Calculated properties

formula & space group & system & method & remark & result \\
\hline
ordered Hf$_{0.5}$Zr$_{0.5}$O$_2$ & Pc, No. 7 & W-La pair (W$_{Hf}$–La$_{Zr}$), polar orthorhombic phase, Hf and Zr in alternate (001) planes, charge -3, spin 1, about C1 symmetry, nucleus: Zr with 7 O at 2.06 to 2.22 Å, 3.46 Å from the atom with the most spin & HSE & not checked against measurements & ⁹¹Zr nuclear quadrupole coupling constant (NQCC) 24.4 MHz; quadrupolar asymmetry parameter η$_Q$ 0.63 \\
solid In2(C7H16NO)2(tBu)4 (C7H16NO has SMILES CC(C)(C)NCCC[O-]) & - & molecular crystal, space group C2/c, 4 formula units per primitive cell, hypothetical packing copied from the Ga analogue, an ordered model of a disordered crystal & rev-vdW-DF2 & - & ⟨In–O⟩ 2.193 Å; ⟨In–C⟩ 2.223 Å; closest approach of hydrogen atoms in different molecules 2.22 Å; shortest intermolecular carbon–hydrogen contact distance 2.82 Å; closest approach of carbon atoms in different molecules 3.62 Å \\
bilayer Al$_2$Te$_3$ in the α-In$_2$Se$_3$ structure, fourfold sides pointing away from the interface, on the sliding path from AbBcA BaCcB to AbBcA CbAaC stacking & - & stacking listed bottom to top, anions in uppercase & r2SCAN+rVV10 & not checked against measurements & γ$_{DW}$ (shear, Frenkel-Kontorova) 0.738 eV/nm; FK-model line energy of a tensile stacking boundary 1.282 eV/nm; tensile domain-wall width w from the Frenkel-Kontorova (FK) model 7.58 nm \\
Ti-for-Co substitution at the coincidence-site-lattice interface of CoSi$_2$(111) (Si-terminated) and Ru(0001) & - & one solute atom per 0.86 nm², with Ru strained 2% and 2% to fit a 7:13 surface-cell match at 5.2° rotation & r²SCAN & not checked against measurements; an idealized interface, with no sites tried inside the Ru; the conductor would break within itself first & free-surface segregation energy from its most stable form, off the lattice sites beside an empty Co site, in bulk CoSi2 (negative if bound) (solute on the CoSi2 fracture surface) -0.38 eV \\
bare (001) surface of monoclinic ZrO$_2$ & - & surface Zr atom (bonded to 6 O, and to O of the adsorbate; 1.1 Å below the adsorbate-free surface's top heavy atom) beside reacted acetylacetone (enol) (split into C5H7O2 (on Zr) and H (on O)), adsorbed at an areal density of 0.93/nm² & r2SCAN ΔSCF on r2SCAN+rVV10 geometries & its lab check passed, but had no case like this; the surface is metastable, as it has a lower form; its calibration, in a metal, may not carry over; other products may be lower; less sure for a transition metal in a compound & Zr 3d5/2 binding energy (referenced to the vacuum level of the adsorbate-free surface, calibrated to one measured line) 187.18 eV \\
hydrogenated amorphous SiC with 42 atomic percent hydrogen (simulated as Si$_{40}$C$_{44}$H$_{60}$) & - & reaction Si-C + HCl → Si-Cl + H-C of one molecule with one Si-C bond, at one 1.88 Å bond picked for a low transition state, with the attacked Si bonded to 3 C and 1 Si, and the leaving C to 2 H and 2 Si at angles of 111°, 111° and 112° to the bond, in the product & r2SCAN+rVV10 & the glass is a bond-switching model & Si–C distance for the scissile bond (attacked to departing atom) 3.47 Å; interatomic distance from the attacked Si center to the Cl of the reacting molecule 2.13 Å; interatomic distance between the reacting molecule's Cl and the migrating H 2.88 Å; distance of the transferred hydrogen atom from the leaving carbon atom 1.09 Å \\
amorphous mixed oxide of indium, gallium and zinc in the atomic proportions 2:3:1 & - & O atom (bonded to 3 Ga; 2.59 Å from the defect) at an O vacancy (charge +2; the missing O was bonded to 2 Ga and 1 Zn; nearest metals Ga at 1.7 Å, Ga at 2.3 Å, Zn at 2.5 Å, Ga at 3.4 Å and Zn at 3.7 Å) & LAK on r2SCAN geometries & such values missed their lab check; a learned potential made the glass; includes a lasting rearrangement of the glass & ¹⁷O quadrupolar coupling constant C_Q 5.49 MHz \\
(001)-oriented polar orthorhombic ZrO$_2$ (space group Pca2_1) between short-circuited titanium-terminated TiB$_2$(0001) electrodes & - & single-domain slab with 8 cation planes, TiB$_2$ in the AlB$_2$ structure strained to fit it, atomically abrupt interfaces, polarization measured from the cubic fluorite structure & HSE06 band edges on the r2SCAN+rVV10 line-up & this method missed its lab check; the film became distorted at an interface & electron Schottky barrier height with polarization pointing away from the interface 1.18 eV; Schottky barrier for electrons Φ$_{Bn}$ (P toward the contact) 0.81 eV; φ$_{Bp}$ at the interface where P points from the electrode into the film 4.37 eV; hole Schottky barrier height with polarization pointing toward the interface 4.73 eV \\
monoclinic HfO2 & P21/c & Sn on Hf's site next to Ti on Hf's site, charge +1, spin 1/2, about C1 symmetry, nucleus: O with 3 Hf at 2.03 to 2.15 Å, 2.72 Å from the atom with the most spin & HSE & - & p contribution to the site's PAW-sphere spin magnetisation 0.035 electrons \\
zincblende zinc monoselenide & F-43m, No. 216 & H-vacancy pair (H$_{i}$–Vac$_{Zn}$), charge-state-specific ground-state geometry & DD-r2SCAN & not checked against measurements & lowest principal value of the defect elastic dipole, q = -1, Fermi energy at the valence-band maximum (expansion positive) -3.9 eV; middle of the three eigenvalues of the elastic dipole P, charge state q = -1, Fermi level pinned at the VBM, P > 0 for expansion -1.8 eV; highest principal component of the elastic dipole tensor, P$_{max}$ (charge state -1, Fermi level at the valence band maximum, positive for expansion of the host) -1.8 eV \\
WC-type TaN with Si substituted on Ta sites at the (10-11) twin boundary & - & one segregated atom for every 0.90 nm² of boundary & RPBE & not checked against measurements & segregation energy at the most stable site, relative to a substitutional site in bulk TaN (negative = favorable segregation) -1.13 eV \\
amorphous mixed oxide of indium, gallium and zinc in the atomic proportions 3:2:1 & - & In atom (neighbours O at 2.03, 2.04, 2.17, 2.22, 2.33 and 2.48 Å; nearest metal In at 3.07 Å; 4.85 Å from the defect) at an O vacancy holding one H (charge 0; as H on metal; the missing O was bonded to 2 In, 1 Ga and 1 Zn; nearest metals Zn at 1.9 Å, Ga at 2.0 Å, In at 2.5 Å, In at 3.0 Å and In at 3.6 Å) & HSE06 on r2SCAN geometries & a learned potential made the glass; it may ionize in a larger cell; this form is never the stable one in HSE06 & N$_s$↑ − N$_s$↓ in the atom's PAW sphere 0.007 electrons; p spin population ρ$_p$ inside the atom's PAW sphere 0.001 electrons; d-orbital spin population in the atom's PAW sphere 0.000 electrons \\
wurtzite gallium mononitride & - & F-Mg pair (F$_{i}$–Mg$_{Ga}$), charge -1, spin 1/2, about Cs symmetry, nucleus: Ga with 4 N at 1.95 to 1.96 Å, 1.95 Å from the atom with the most spin, mean of 2 alike & HSE & - & ⁶⁹Ga quadrupolar coupling constant C$_Q$ 18.6 MHz; quadrupolar asymmetry parameter η$_Q$ 0.62; Voronoi atomic spin population ρ -0.007 electrons; N$_s$↑ − N$_s$↓ in the atom's PAW sphere -0.004 electrons; p contribution to the site's PAW-sphere spin magnetisation -0.010 electrons; d-orbital spin population in the atom's PAW sphere 0.004 electrons \\
amorphous mixed oxide of indium, gallium and zinc in the atomic proportions 2:1:3 & - & O atom (bonded to 3 In and 1 Zn; 2.85 Å from the defect) at an O vacancy holding one H (charge -1; as H on metal; the missing O was bonded to 2 In and 2 Zn; nearest metals In at 1.4 Å, In at 2.3 Å, Zn at 2.4 Å, Zn at 3.1 Å and Zn at 3.1 Å) & HSE06 on r2SCAN geometries & such values missed their lab check; a learned potential made the glass; it may ionize in a larger cell; metals trap two of the electrons, and in HSE06 such forms are almost never as stable as charge +1 & ¹⁷O quadrupolar coupling constant C_Q 2.74 MHz \\
thermal ALD of Ir on Ir(100) using IrF$_6$ and HCOOH & - & doses: 10 Pa for 2 s then 100 Pa for 10 s, with 5 s purges & a mean-field microkinetic model on rev-vdW-DF2 (worse than guessing on published processes) & this model missed its lab check; no growth of Ir, with solid C favoured; that may be false, as this functional puts deposition too far uphill & net Ir gain per ALD cycle at a substrate temperature of 100 °C 0.00 atoms/nm² \\
hydroxylated (001) surface of anatase TiO$_2$ with 4.7 terminal OH groups per nm² & - & C atom (bonded to 3 H and S) of intact adsorbed MeSH, adsorbed at an areal density of 0.78/nm² & HSE06 ΔSCF on r2SCAN+rVV10 geometries & its lab check passed, but had no case like this; the real surface's full reconstruction is left out & C 1s binding energy (referenced to the vacuum level of the adsorbate-free surface, calibrated to one measured line) 290.87 eV \\
amorphous In-Zn-O with In:Zn = 1:5 & - & Zn atom (with a share of the trapped electrons; neighbours O at 1.96, 2.03 and 2.24 Å; nearest metal Zn at 2.52 Å; 1.94 Å from the defect) at an O vacancy holding one H (charge -1; as H on metal; the missing O was bonded to 1 In and 3 Zn; nearest metals Zn at 1.7 Å, Zn at 1.9 Å, In at 2.1 Å, Zn at 2.6 Å and Zn at 2.9 Å) & HSE06 on r2SCAN geometries & such values missed their lab check; a learned potential made the glass; it may ionize in a larger cell; metals trap two of the electrons, and in HSE06 such forms are almost never as stable as charge +1 & C_Q (e²qQ/h) of ⁶⁷Zn 19.5 MHz; η$_Q$ 0.66 \\
reaction HfH(cyclo[CCHCHCHCH])Cp(NH)* → Hf(cyclo[CCHCHCHCH])Cp(NH)* + H* on Hf/N-terminated HfN(100) & - & - & rev-vdW-DF2 & this method puts whole depositions too far uphill & surface reaction energy ΔE, each adsorbate in its own cell 0.41 eV \\
CuAu-I ordered In$_{0.5}$Ga$_{0.5}$As & P-4m2, No. 115 & H-C pair (H$_{i}$–C$_{As}$), In and Ga in alternate (001) planes (the real alloy is mostly random), charge 0, Cs symmetry, local vibrational mode: the 5th highest of 6 & r²SCAN & the structure may be metastable in r2SCAN & change in harmonic wavenumber upon deuteration at the defect's H site -66.7 cm⁻¹; H/D wavenumber ratio in the harmonic approximation on deuteration of the defect 1.147; harmonic vibrational frequency shift on substituting ¹³C for the defect's ¹²C -16.4 cm⁻¹ \\
6-atom Pd nucleus on a Rh(111) substrate & - & putative global minimum, unreacted with the surface & RPBE & the same calculation in r2SCAN+rVV10 missed its lab check; a larger cell may hold a lower, longer shape; this method wrongly makes the bulk metal magnetic & formation energy per atom with respect to bulk metal 0.10 eV \\
wurtzite ZnO & P63mc & Li on Zn's site next to N on O's site, in its lowest form at each charge & HSE & not checked against measurements & lowest principal value of the defect elastic dipole, q = -1, Fermi energy at the valence-band maximum (expansion positive) -1.1 eV; middle of the three eigenvalues of the elastic dipole P, charge state q = -1, Fermi level pinned at the VBM, P > 0 for expansion -0.2 eV; highest principal component of the elastic dipole tensor, P$_{max}$ (charge state -1, Fermi level at the valence band maximum, positive for expansion of the host) -0.2 eV \\
elementary step CF* -> C* + F* on the Pt(111) surface & - & - & optB88-vdW//rev-vdW-DF2 & the same calculation in rev-vdW-DF2 missed its lab check & E$_a$ from the adsorbed reactant 1.80 eV \\
Si dangling bond (backed by three Si) with added Cl near the interface of SiO2 on Si0.75Ge0.25(001) strained to Si & - & d$_{int}$ = 0.8 Å (in Si$_{0.75}$Ge$_{0.25}$, from interface #2) & HSE & one site in one model; shallow levels aren't counted; a lower structure may be missing & thermodynamically stable charge state for all Fermi levels in the Si$_{0.75}$Ge$_{0.25}$ gap 0.00 e \\
MgF$_2$(110) & - & reaction Mg* + 2 F* + 2 CH3OH(g) → Mg vacancy + Mg(OCH3)2(g) + 2 HF(g) at a top Mg atom (originally bonded to 5 F), 1.58 nm² supercell & r2SCAN+rVV10 & this method missed its lab check on which materials etch & overall energy of reaction per atom etched 7.56 eV \\